## Ti at the Σ = 9 (221)[1-10] symmetric tilt grain boundary in fcc Rh, on Rh sites, solute coverage 1.15 atoms/nm²
DFT (r2SCAN) results
shortest Ti-Rh distance: 2.62 Å
Bader charge of the Ti solute: 1.56 e
expansion normal to the boundary, relative to the clean one: 0.01 Å

## amorphous SiO2 with 4.1 OH per nm², tetrakis(tert-butoxo)hafnium adsorbed on a full inhibitor layer of bis(dimethylamino)dimethylsilane (bound by SiMe2(NMe2)2 + H* → SiC4H12N* + C2H7N; 2.1 per nm²), less one molecule per cell,, 1.45 nm² cell, gas at 10 Pa
transition-state theory on ωB97M-V//r2SCAN+rVV10 results
remark: not checked against measurements; crowded by its periodic images; one patch of a glass that a learned potential made; the reference layer relaxed to a lower form; the slab has a lower form; with estimated vibrations
log10 of the equilibrium fractional coverage by the intact molecule, ignoring reactions (250 °C): -5.9

## Ru(0001) + (2×2)-O_hcp at θ = 1/4, reaction Hf(NEtMe)4 → C12H31HfN4* + H* (by C-H scission, on the surface's metal atoms; Hf(NEtMe)4 = tetrakis(ethylmethylamido)hafnium), A = 1.01 nm² per cell
rev-vdW-DF2//r2SCAN+rVV10 results
remark: r2SCAN+rVV10 missed its lab check on barriers; crowded by its periodic images
activation barrier (from the adsorbed state): 0.38 eV
transition-state energy (relative to the separated reactants): -2.13 eV

## amorphous InGaZnO_x (In/Ga/Zn molar ratio 1/3/6), H atom (neighbours Zn at 1.62 Å (which has 3 O), Zn at 1.69 Å (3 O); nearest O at 2.41 and 2.56 Å) at an O vacancy holding one H (charge -1; as H on metal; the missing O was bonded to 1 Ga and 2 Zn; nearest metals Ga at 1.5 Å, Zn at 1.7 Å, Zn at 1.8 Å, Zn at 2.7 Å and Ga at 3.3 Å)
LAK on r2SCAN geometries results
remark: such values missed their lab check, which had only other elements; a learned potential made the glass; metals trap two of the electrons, and in HSE06 such forms are almost never as stable as charge +1
quadrupole coupling C_Q of ²H: 0.078 MHz
field-gradient asymmetry η: 0.28

## Si(100)-(2×1), with one H on each dimer atom, C atom (in C10H24MoN3; bonded to 3 H and N; one of 2 alike) of the adsorbed product of the step Si-H* + Mo(NtBu)2(NMe2)2 → Si-Mo(NtBu)2(NMe2)* + HNMe2, coverage 0.85 per nm²
PBEsol ΔSCF on r2SCAN+rVV10 geometries results
remark: its lab check passed, but had no case like this; the product may have lower forms
core-level C 1s binding energy (from the vacuum level of the adsorbate-free surface, calibrated to one measured line): 290.60 eV

## amorphous InGaZnO4 of low density (5.24 g/cm³), O atom (bonded to 1 In and 2 Ga; 2.97 Å from the defect) at an O vacancy (charge 0; the missing O was bonded to 1 Ga and 2 Zn; nearest metals Ga at 1.6 Å, Zn at 1.7 Å, Zn at 2.1 Å, Zn at 2.9 Å and Ga at 3.0 Å)
DFT (r2SCAN) results
remark: such values missed their lab check; a learned potential made the glass; includes a lasting rearrangement of the glass
quadrupole coupling C_Q of ¹⁷O: 5.84 MHz
field-gradient asymmetry η: 0.49

## CH2CH(ads) → CH2(ads) + CH(ads) on TiSi(210) (Si termination, cell axes b < c < a)
harmonic transition-state theory on r2SCAN+rVV10//rev-vdW-DF2 results
remark: the same calculation in rev-vdW-DF2 missed its lab check on barriers
log10 of the forward rate constant in s⁻¹ (200 °C): -3.0
log10 of the forward rate constant in s⁻¹ (300 °C): -0.2
log10 of the forward rate constant in s⁻¹ (400 °C): 1.8
log10 of the backward rate constant in s⁻¹ (300 °C, per site at unit coverages): -0.4

## clean TiN(100) surface, reaction APTES → Si(OEt)2(C3H8N)* + OEt* (APTES = (3-aminopropyl)triethoxysilane), A = 1.16 nm² per cell
RPBE//r2SCAN+rVV10 results
remark: r2SCAN+rVV10 missed its lab check on barriers; crowded by its periodic images
activation barrier (from the adsorbed state): 0.23 eV
transition-state energy (relative to the separated reactants): 0.91 eV

## amorphous Si3N4 with surface densities of 4.3 NH2 and 4.3 NH per nm², reaction [C6H4N3]* + Hf(NMe2)4 → NMe2* + [C6H4N3]Hf(NMe2)3 (Hf(NMe2)4 = tetrakis(dimethylamido)hafnium) at a full inhibitor layer of benzotriazole (bound by benzotriazole + NH2* → C6H4N3* + NH3; 3.4 per nm²), 1.16 nm² supercell, gas pressure 10 Pa
transition-state theory on r2SCAN+rVV10 results
remark: not checked against measurements; from a constrained structure, not a true saddle; its edge-sharing tetrahedra may be unusually reactive; one patch of a glass that a learned potential made; the slab has a lower form; with estimated vibrations
Arrhenius activation energy of the reaction from the adsorbed state (250 °C): 3.18 eV
log10 of the prefactor of the reaction from the adsorbed state in s⁻¹ (250 °C): 8.6
log10 of the rate constant of the reaction from the adsorbed state in s⁻¹ (250 °C): -22.1
log10 of the reaction probability per collision (250 °C): -35.2

## gaseous Pd(allyl)F⁺, doublet, cation of: (allyl)fluoropalladium
ωB97X-D3(BJ) results
Hirshfeld charge on the Pd atom: 0.89 e
Hirshfeld charge on the allyl ligand: 0.44 e
Hirshfeld charge on the F atom: -0.33 e
Hirshfeld spin population on the Pd atom: 0.78
Hirshfeld spin population on the allyl ligand: 0.02
Hirshfeld spin population on the F atom: 0.20

## hafnium oxide (HfO2) (Pca21, orthorhombic), Lu_{Hf}, total magnetic moment 1 μB for q = 0 and 0 μB for q = -1
HISS results
remark: the same atoms are lower as another defect; such values missed their lab check
relaxation energy (charge 0, from the geometry of charge -1): 1.20 eV
Huang Rhys factor (charge 0, from the geometry of charge -1): 38
effective phonon energy (charge 0, along the 0/-1 configuration coordinate): 26 meV
relaxation energy (charge -1, from the geometry of charge 0): 1.42 eV
Huang Rhys factor (charge -1, from the geometry of charge 0): 43
effective phonon energy (charge -1, along the 0/-1 configuration coordinate): 28 meV

## otherwise H-covered Si(001)-2×1, reaction SiH4(g) → SiH3* + H* (dissociative adsorption; SiH3 goes to the Ge atom and H to the Si atom) at the two atoms of one dimer (bare Si and bare Ge), 2.36 nm² cell
rev-vdW-DF2//r2SCAN+rVV10 results
remark: not checked against measurements
adsorption energy before reaction (negative if bound): -0.32 eV
reaction energy (from the separated reactants to the product): -1.85 eV

## silicon carbide (SiC) (P63mc, hexagonal), Si vacancy at the threading edge (a-type) dislocation, 4H form, slip vector 1/3⟨11-20⟩ on (1-100), line sense along [0001], best core structure found by energy, defect repeat distance along the line 10.1 Å
HSE06 on r2SCAN geometries results
remark: the same calculation in r2SCAN missed its lab check in Si; may not be converged with the cell's size; a better reconstructed core would probably bind less; a neighbour fills the vacancy at the core or in the bulk
binding energy to the dislocation (positive if they attract, Fermi level 0.97 eV above the valence band): 5.33 eV
binding energy to the dislocation (positive if they attract, Fermi level 1.89 eV above the valence band): 6.33 eV

## gaseous MoF6, name: molybdenum hexafluoride
CCSD(T)//ωB97X-D3(BJ) results
remark: not checked against measurements
vertical ionization energy: 15.49 eV
adiabatic ionization energy: 13.58 eV
adiabatic electron affinity: 4.15 eV

## Ta on the Al site at the (101)[010] symmetric tilt grain boundary of θ-CuAl2, boundary loaded with 1.08 solute atoms per nm²
PBEsol + Landauer transport results
remark: the same calculation in r2SCAN missed its lab check on pure metals' clean boundaries; a lower structure of the clean boundary exists; may not be converged
specific resistance added to the clean boundary's: 0.135 fΩ m²
specific resistance: 0.773 fΩ m²
mean electron reflection probability: 43.9 %
Landauer conductance per area: 0.5681 ×10¹⁵ S/m²

## BPSG (Si28B6P4O75 model, Si:B:P = 14:3:2), one HCl molecule, static geometry at the minimum-energy site of one simulation cell, centre 3.12 Å from the closest atom of the guest-free glass, closest contact H···O = 1.72 Å
r2SCAN+rVV10 results
remark: the glass is a bond-switching model; for the intact gas, which may also react with the glass
harmonic wavenumber of the guest with the glass held still (highest mode): 2300 cm-1
harmonic wavenumber of the guest with the glass held still (2nd highest mode): 700 cm-1
harmonic wavenumber of the guest with the glass held still (3rd highest mode): 580 cm-1
harmonic wavenumber of the guest with the glass held still (4th highest mode): 130 cm-1
harmonic wavenumber of the guest with the glass held still (5th highest mode): 100 cm-1
harmonic wavenumber of the guest with the glass held still (6th highest mode): 70 cm-1

## polar orthorhombic (Pca21) ZrO2 with Sc on 12.5% of the cation sites and compensating vacancies on 3.12% of the O sites, zero pressure, one Zr28Sc4O62 SQS
DFT (PBEsol) results
remark: not checked against measurements
mean optical permittivity: 5.39

## the gas-phase reaction SiH(NMe2)3 → SiH(NMe2)2 + NMe2
a collision-limit estimate on r2SCAN-D4//PBE0-D3(BJ) results
remark: not checked against measurements
log10 of an upper bound on the high-pressure rate constant in s⁻¹ (200 °C): -19.6
log10 of an upper bound on the high-pressure rate constant in s⁻¹ (300 °C): -12.6
log10 of an upper bound on the high-pressure rate constant in s⁻¹ (400 °C): -7.6

## reaction of adsorbed Al(CH3)3Cl with adsorbed MoO2Cl to form adsorbed Al(CH3)2Cl and MoO2(CH3)Cl on Mo(110)
rev-vdW-DF2 results
remark: this method missed its lab check; a pose with a barely broken bond is lower; a lower minimum lies just before the saddle; only an estimate, as no saddle converged; further bonds break past the saddle
activation barrier from the separately adsorbed reactants: 0.23 eV

## Cl⁻-induced Mo–O bond scission in the MoO3 model cluster MoO2(OH)-OMoO2OH in water, explicit solvation by 3 further H2O, 1 mol dm⁻³ etchant, mechanism in which the metal first coordinates the new ligand
PBE0-D3(BJ)/SMD//B3LYP-D4 results
remark: this method missed its lab check; the metal has fewer neighbors than in many solids, so may react far more easily than its film; the metal may hold too few waters; ωB97M-V's barriers on metals are below measured ones; forms with a further bridge, which can be much lower, were left out
Gibbs energy barrier at 25 °C (largest rise from the reactants or any minimum reached first): 39.2 kJ/mol
log10 of the Eyring rate per bond in s⁻¹ (25 °C, 1 mol/L of etchant): 5.9

## gaseous SiF4(thf)⁺, doublet, in loosely held pieces, cation of: tetrafluoro(tetrahydrofuran)silicon
ωB97X-D3(BJ) results
zero-point energy: 3.483 eV

## amorphous InGaZnO_x (In/Ga/Zn molar ratio 3/1/2), In atom (neighbours O at 2.10, 2.10, 2.10, 2.13 and 2.24 Å; nearest metal Zn at 3.10 Å; 4.71 Å from the defect) at an O vacancy (charge +1; the missing O was bonded to 2 In and 1 Ga; nearest metals Ga at 1.7 Å, In at 2.1 Å, In at 2.4 Å, Ga at 3.4 Å and Zn at 3.5 Å)
HSE06 on r2SCAN geometries results
remark: a learned potential made the glass; this form is never the stable one in HSE06
net s spin on the atom (in its PAW sphere): 0.004 electrons
net p spin on the atom (in its PAW sphere): 0.004 electrons
net d spin on the atom (in its PAW sphere): 0.001 electrons

## CH3CH(CH2)NC(CH3)NCH(CH3)CH3 adsorbed on Co(0001)
RPBE//rev-vdW-DF2 results
remark: the same calculation in rev-vdW-DF2 missed its lab check
formation energy (against CH4(g), NH3(g) and H2(g)): 9.85 eV

## interstitial H in amorphous In2O3, 180-atom sample no. 4
DFT (r2SCAN) results
remark: a learned potential made the glass; not checked against measurements
mean energy over all O sites, relative to the most stable form found (charge +1): 0.93 eV
standard deviation of the energy over all O sites (charge +1): 0.37 eV